Computed values

At the finite-field PBEsol level, those unreacted O-H bonds that were held in place (1 per cell) around the step O-H* + SiMe3Cl → O-SiMe3* + HCl on a-SiO$_2$ with 4.1 surface OH sites per nm² (1.5 nm² surface cell) (remark: not checked against measurements; one small patch, and a learned potential made the glass; the product may have lower forms; each bond is taken as a local mode) shows a total integrated IR intensity of their stretching bands after the step (out-of-plane polarization) of 5 km/mol.

According to PBE0-D3(BJ)/SMD//B3LYP-D4, the aqueous cleavage of the Nb-N bond of NbO(OH)2-NHNbO(OH)2 (a cluster model of the oxidised surface of a nitride of Nb) by HF2⁻ (3 further explicit waters, etchant at 1 mol/L, a path on which the metal first binds the new group) (remark: this method missed its lab check; the change with temperature is unreliable; the vibrations don't confirm a saddle; the metal has fewer neighbors than in many solids, so may react far more easily than its film; the metal may hold too few waters; ωB97M-V's barriers on metals are below measured ones; forms with a further bridge, which can be much lower, were left out) has a log10 of the reaction rate per bond in 1/s from the Eyring equation at 80 °C with 1 M etchant of 8.7.

At the PBEsol on HSE06 geometries level, a Mg–H defect pair (Mg$_\text{Ti}$–H$_\text{i}$) in rutile titanium dioxide (P4$_2$/mnm, No. 136) (charge 0, spin 1/2, about C1 symmetry, nucleus: O with 3 Ti at 1.92 to 2.01 Å, 2.69 Å from the atom with the most spin) (remark: this charge is never the stable one) shows a ¹⁷O isotropic hyperfine coupling constant of -2.99 MHz, an A$_{dip}$(¹⁷O) (A∥ = A$_{iso}$ + 2A_dip) of -6.73 MHz, a C$_Q$(¹⁷O) of 1.04 MHz and a Voronoi atomic spin population ρ of 0.042 electrons.

According to ωB97M-V/C-PCM//B3LYP-D4, Si-Si bond cleavage in SiH(SiH$_3$)$_2$-SiH$_3$ (a cluster model of silicon) by F⁻ in aqueous solution (+1 explicit H2O, [etchant] = 1 M, associative route) (remark: this method missed its lab check; no saddle was found, so a constrained structure stands in for it; with so few waters the separated reactants lie too high, so the etchant seems too reactive) has a free energy of the Si–F bond-forming transition state TS1 relative to the isolated reactants at 25 °C of 20.1 kJ mol⁻¹.

At the ωB97M-V/SMD//B3LYP-D4 level, the second transition state in the aqueous oxidation of the Si-H bond of SiH2(OH)-H by HO2⁻ (3 further explicit waters, etchant at 1 mol/L, multistep oxidation; at this point: H-O forms, Si-H breaks, O-O breaks and H transfer) shows a Wiberg bond index (WBI) for the Si-H bond to the departing group of 0.56, an intrinsic atomic orbital (IAO) charge on the Si center of 1.13 e and a q$_{IAO}$(leaving H) of -0.19 e.

At the r2SCAN+rVV10//rev-vdW-DF2 level, CO adsorbed on Ru/Si-terminated CsCl-type RuSi(110) precovered with 14.4 Si per nm² (0.97 nm² cell) (remark: the same calculation in rev-vdW-DF2 missed its lab check on clean surfaces; an adsorbed state may be short-lived) shows a chemisorption or physisorption energy (negative if bound) of -0.59 eV and a coverage-induced change in adsorption energy from the clean surface (positive if weaker) of 1.28 eV.

According to r2SCAN, Pd diffusion by exchange with a vacancy in TiTaN$_2$ (I4$_1$/amd, No. 141) (ordered compound, not a random alloy, X_N–V_N pair (X = migrating atom)) (remark: not checked against measurements) has an E$_b$(solute–vacancy), with E$_b$ > 0 for attraction of 0.17 eV.

According to RPBE//rev-vdW-DF2, the reaction CCHCHCC* → CHCHCC* + C* on Al/Ru-terminated RuAl(110) (remark: not checked against measurements) has a ΔE$_{rxn}$ (species adsorbed separately) of 0.20 eV.

At the r2SCAN level, an O atom (bonded to 1 In, 1 Ga and 1 Zn; 3.78 Å from the defect) at an O vacancy holding two H (charge 0; as two H on metals; the missing O was bonded to 2 In and 2 Ga; nearest metals Ga at 2.2 Å, In at 2.3 Å, In at 2.4 Å, Ga at 2.5 Å and In at 3.4 Å) in amorphous multicomponent oxide with In, Ga and Zn cations in a mole ratio of 2:3:1 (remark: such values missed their lab check; a learned potential made the glass) shows a nuclear quadrupole coupling constant C_Q of ¹⁷O of 5.10 MHz and a quadrupole asymmetry parameter η of 0.16.

At the r2SCAN ΔSCF on r2SCAN+rVV10 geometries level, an N atom (bonded to 2 C and Hf, and to Ta of the surface; N-C 1.47 Å, N-Hf 2.29 Å, N-surface Ta 2.30 Å; one of 2 alike) of intact adsorbed Hf(NMe2)4 on TaN(100) (cubic, clean, distorted) (at a coverage of 0.65/nm²) (remark: its lab check passed, but had no case like this; the thin slab distorts; the surface is metastable, as it has a lower form; the slab is probably too thin, so it may be 0.4 eV off; the hole is probably overscreened in this small cell) shows a N 1s binding energy (referenced to the Fermi level, calibrated to one measured line) of 399.24 eV, a binding energy offset of the nitrogen 1s photoemission peak from the substrate's own peak of 0.82 eV and a final-state contribution to the N 1s core-level shift relative to the substrate peak of 1.30 eV.

According to r2SCAN with HSE06 band edges, Nb incorporated on the Ga sublattice in ordered Ga$_{0.875}$Al$_{0.125}$As (F-43m, No. 216) (ordered alloy, Wyckoff position 4a, coordinated by 4 As at an average distance of 2.46 Å) (remark: a charge may not be stable) has a most positive thermodynamically stable charge state of 2 e.

At the RPBE on r2SCAN+rVV10 geometries level, tetragonal (P4mm) PbZr$_{0.5}$Ti$_{0.5}$O$_3$(001) sandwiched between short-circuited V(001) electrodes (16 cation planes thick, ending in (Zr,Ti)O2 below and PbO above, ordered alloy, bcc V strained to fit the film, single domain, polarized toward the top interface) (remark: the same calculation in HSE06 missed its lab check; the electrode is strained by up to 5.3%; a band edge is near the Fermi level in r2SCAN+rVV10, so carriers may spill into the film) shows a conduction-band offset from the electrode Fermi level (P away from the interface) of 0.09 eV, an n-type SBH (polarization into the interface) of 0.49 eV, a Φ$_p$ (P pointing away from the interface) of 2.40 eV and a p-type Schottky barrier with polarisation pointing towards the interface of 1.99 eV.

At the HSE06 on r2SCAN+rVV10 geometries level, GaN in the NaCl (B1) structure containing 8.33% beryllium and 8.33% silicon on the metal sites (relaxed lattice parameters and positions (zero stress), one Ga$_{40}$Be$_4$Si$_4$N$_{48}$ SQS, no configurational averaging) (remark: the same calculation in r2SCAN+rVV10 missed its lab check) shows a total energy difference with respect to the wurtzite phase of 920.8 meV per formula unit.

According to r2SCAN, an unsupported Ø 0.65 nm nanowire with [10-10] axial orientation, made of Pt$_2$Al$_3$ (P-3m1, No. 164) (modeled as a periodic Al$_9$Pt$_6$ cell of 15 atoms) (remark: partly reconstructed from the ideal cut) has an electronic density of states at the Fermi energy, N(E$_F$) of 0.506 states/(eV atom).

According to r2SCAN, the recoil ejection of Cl from the surface of OH-bearing amorphous InGaZnO$_4$ in reconstructed form, with HCl added at 1.7 per nm² (Cl knocked outward at 0° to the surface normal, no atom higher, 1 Cl-Ga bond to the substrate, 1.16 nm² supercell at 0 K) (remark: a learned potential made the glass) has an initial length of the Cl–Ga bond to the surface of 2.18 Å, a net atomic charge from Bader analysis of the Cl atom about to be kicked of -0.61 e and a mean partial charge from Bader analysis on the gallium attached to it before momentum transfer of 1.85 e.

At the LAK with a full core hole on r2SCAN geometries level, an O atom (neighbours Ga at 1.85 Å (which has 4 O), Ga at 1.90 Å (4 O), Ga at 1.94 Å (3 O); 2.88 Å from the defect) at an O vacancy (charge 0; the missing O was bonded to 2 Ga and 1 Zn; nearest metals Ga at 1.6 Å, Ga at 1.7 Å, Zn at 2.6 Å, Ga at 3.0 Å and Ga at 3.3 Å) in amorphous Ga-Zn mixed oxide with a molar Ga-to-Zn ratio of 5:1 (broadening of 1 eV, energy axis shifted so the ZnO peak matches experiment) (remark: such values missed their lab check; a learned potential made the glass) shows a X-ray absorption onset E$_{onset}$ at the O K edge (0.25 Mb criterion) of 533.19 eV, a normalized first moment of the O K-edge XAS spectrum over 528–548 eV of 538.52 eV and an E$_{peak}$ of the O K-edge absorption (single peak) of 535.2 eV.

According to G0W0@ωB97X-D3(BJ)//ωB97X-D3(BJ), gaseous Si(O)MeCl (name: chloro(methyl)oxosilicon) has an IE of occupied level 1, numbered from the top with degenerate levels merged of 10.9 eV, an IE of occupied level 2, numbered from the top with degenerate levels merged of 11.4 eV, an IE of occupied level 3, numbered from the top with degenerate levels merged of 12.2 eV, an IE of occupied level 4, numbered from the top with degenerate levels merged of 13.2 eV, an IE of occupied level 5, numbered from the top with degenerate levels merged of 13.3 eV and an IE of occupied level 6, numbered from the top with degenerate levels merged of 14.2 eV.

According to r2SCAN+rVV10, fluorinated rutile GeO2(110), with 5.6 terminal F and 5.6 bridging F per nm², after adsorbing 1.9 HF per nm² (1.07 nm² cell) (remark: sensitive to the slab's thickness) has a highest occupied state of the slab's upper half relative to the vacuum level of -9.93 eV and a LUMO level of the upper half of the slab relative to vacuum of -7.21 eV.

According to HSE06, a vacancy–H defect pair (V$_\text{Al}$–H$_\text{i}$) in theta-alumina (C2/m, No. 12) (-1 charge state, spin-1/2, at the Al site with 4 O neighbors at an average distance of 1.77 Å, near-Cs symmetry) has a total spin-up minus spin-down population of the Al atoms of -0.01 electrons, a total spin-up minus spin-down population of the H atoms of 0.00 electrons and a total spin-up minus spin-down population of the O atoms of 1.01 electrons.

According to r2SCAN+rVV10, CF adsorbed on silicon (100)-(2×1) with one OH and one H on every dimer, the OH groups lined up on the same side of the row (molecular adsorbate, areal density 0.85 nm⁻²) (remark: not checked against measurements; the surface is metastable, as it has a lower form; at best metastable, as a reacted form is lower in r2SCAN+rVV10) has an E$_{slab}$+ads − E$_{slab}$ − E$_{ads}$,free of -1.12 eV.

According to HSE06, a P–Ti defect pair (P$_\text{Si}$–Ti$_\text{Si}$) in 4H-silicon carbide (most favourable atomic arrangement for each defect charge) (remark: not checked against measurements) has a P$_{min}$ (q = 0), lowest principal value of the elastic dipole tensor P$_{ij}$ (P > 0 for expansion) of 1.2 eV, a median of the three elastic dipole tensor eigenvalues for the defect with charge 0 (positive when the crystal tends to expand) of 6.5 eV and a highest principal component of the elastic dipole tensor, P$_{max}$ (charge state 0, positive for expansion of the host) of 11.8 eV.

According to r2SCAN molecular dynamics, the phosphorus recoil atom in InP (indium phosphide) (F-43m, No. 216) (PKA bonded to 4 In, 144-atom supercell, 0 K, recoil along [0.75 0.4 1], 54° from the direction to a bonded neighbor, impact parameter 1.4 Å relative to the P atom 3.9 Å ahead) has a peak kinetic energy of the most energetic secondary recoil for a primary recoil of 6.91 eV of 0.9 eV, a peak kinetic energy of the most energetic secondary recoil for a primary recoil of 8.29 eV of 1.4 eV, a peak kinetic energy of the most energetic secondary recoil for a primary recoil of 9.95 eV of 1.5 eV, a peak kinetic energy of the most energetic secondary recoil for a primary recoil of 11.9 eV of 0.7 eV, a peak kinetic energy of the most energetic secondary recoil for a primary recoil of 13.1 eV of 1.4 eV and a peak kinetic energy of the most energetic secondary recoil for a primary recoil of 14.3 eV of 1.0 eV.

At the LDA level, polar orthorhombic (Pca21) ZrO2 with Ba on 6.25% of the cation sites and compensating vacancies on 3.12% of the O sites ((001) film at -2% biaxial strain, one quasi-random Zr30Ba2O62 cell, lowest unconstrained path found for polarization reversal in 32 formula units) (remark: not checked against measurements; the path passes a structure below both polar states) shows a polarization reversal barrier of 11.1 meV per formula unit.

At the rev-vdW-DF2 level, the elementary reaction ZrCl$_4$(ads) + SiI$_3$(ads) → ZrCl$_3$(ads) + SiClI$_3$(ads) on the Si-terminated (021) surface of ZrSi$_2$ in the c < a < b setting (remark: this method missed its lab check; close to its periodic image, so may depend on the cell's size; only an estimate, as no saddle converged; further bonds break past the saddle) shows a barrier height from the separately adsorbed reactants of 1.18 eV.

At the ωB97X-D3(BJ) level, the gas-phase reaction Al(C$_2$H$_5$)(OH)$_2$ + H$_2$O → Al(OH)$_3$ + C$_2$H$_6$ shows a Δ‡S at 298 K and 1 bar (singlet PES, referenced to separated reactants) of -147.9 J/(mol K) and a ΔZPE‡ (singlet, relative to separated reactants) of -0.7 kJ mol⁻¹.

At the r2SCAN level, an O atom (bonded to 2 Ga and 1 Zn; 2.75 Å from the defect) at an O vacancy holding one H (charge +1; as H on metal; the missing O was bonded to 1 Ga and 2 Zn; nearest metals Ga at 1.7 Å, Zn at 2.0 Å, Zn at 2.1 Å, Ga at 3.0 Å and Zn at 3.4 Å) in amorphous Ga-Zn mixed oxide with a molar Ga-to-Zn ratio of 1:2 (remark: such values missed their lab check; a learned potential made the glass) shows a nuclear quadrupole coupling constant C_Q of ¹⁷O of 4.84 MHz and a quadrupole asymmetry parameter η of 0.34.

According to r2SCAN+rVV10, a free-standing wurtzite (P6_3mc) AlN(10-10) slab with 6 cation layers (bare 3×2 supercell of 92 Å² with 1 Ga substituting for Al, dopants at mid-film) (remark: not checked against measurements) has a solution energy (taking up wurtzite GaN and giving off wurtzite AlN) of 0.042 eV per Ga and a size of the change in the vacuum-level discontinuity caused by doping of 0.00 eV.

According to r2SCAN ΔSCF on r2SCAN+rVV10 geometries, an Al atom (bonded to 2 C and Cl, and to O of the surface) of intact adsorbed AlMe2Cl on F/a-HfO$_2$ at 6.7 F atoms nm⁻² (at a coverage of 0.84/nm²) (remark: its lab check passed, but had no case like this; one small patch, and a learned potential made the glass; the surface is metastable, as it has a lower form; its calibration, in a metal, may not carry over) has an Al 2p3/2 binding energy (referenced to the vacuum level of the adsorbate-free surface, calibrated to one measured line) of 78.84 eV.

According to RPBE on r2SCAN geometries, Sn$_\text{i}$ diffusion in NiSi$_2$ (nickel disilicide) (Fm-3m, No. 225) (remark: not checked against measurements) has an E$_m$ (3D) of 1.69 eV and a transition-state solution energy of Sn, highest saddle, vs. elemental bulk Sn of 6.44 eV.

According to PBE0-D3(BJ)/SMD//B3LYP-D4, water-induced Si–O bond scission in aqueous Si(OSiH$_3$)F$_2$-OSiH$_3$ (a molecular model of SiO$_2$) (associative route in pure H₂O, 2 explicit waters in addition to the reactants) (remark: this method missed its lab check) has a Gibbs free energy of the product complex relative to the separated reactants at 25 °C of 25.1 kJ mol⁻¹.

At the LAK on r2SCAN geometries level, an O atom (of a hydroxyl; neighbours Ga at 1.87 Å (which has 4 O), Ga at 2.00 Å (5 O); H at 0.982 Å; 0.98 Å from the defect) at interstitial H (charge -1; as a hydroxyl; nearest metals Ga at 2.3 Å, Ga at 2.4 Å, Ga at 2.6 Å, Ga at 3.0 Å and In at 3.3 Å) in amorphous In-Ga mixed oxide with a molar In-to-Ga ratio of 1:2 (remark: such values missed their lab check; a learned potential made the glass; metals trap two of the electrons, and in HSE06 such forms are almost never as stable as charge +1) shows a nuclear quadrupole coupling constant C_Q of ¹⁷O of 6.41 MHz and a quadrupole asymmetry parameter η of 0.79.

At the DD-PBE0 on HSE06 geometries level, an O–vacancy defect pair (O$_\text{N}$–V$_\text{N}$) in c-boron nitride (charge +1, spin 1/2, about Cs symmetry, nucleus: B with 2 N at 1.56 Å and 1 B at 1.93 Å, with the most spin) (remark: this charge is never the stable one) shows an isotropic ¹¹B hyperfine coupling constant of 23.7 MHz, an A$_{dip}$(¹¹B) (A∥ = A$_{iso}$ + 2A_dip) of 29.1 MHz, an e²qQ/h for ¹¹B of 1.56 MHz and a Voronoi atomic spin population ρ of 0.341 electrons.